Compound, Case, Method, Remark, Local s spin magnetization inside the PAW sphere [electrons], p contribution to the atom's net spin in its projector augmented-wave (PAW) sphere [electrons]
amorphous InGaZnO4 of low density (5.53 g/cm³), "O atom (neighbours Zn at 1.87 Å (which has 4 O), Zn at 1.89 Å (4 O), In at 2.12 Å (5 O); 2.62 Å from the defect) at interstitial H (charge 0; as H on metal; nearest metals Zn at 1.7 Å, In at 2.4 Å, Zn at 2.7 Å, Zn at 3.0 Å and Zn at 3.8 Å)", LAK on r²SCAN geometries, a learned potential made the glass; the structure isn't a minimum in HSE06; this form is never the stable one in HSE06, 0.004, 0.132